Computed values

WMoO6, free-standing 2D crystal, -3% in-plane biaxial strain by HSE06 => calculated band gap 1.0 eV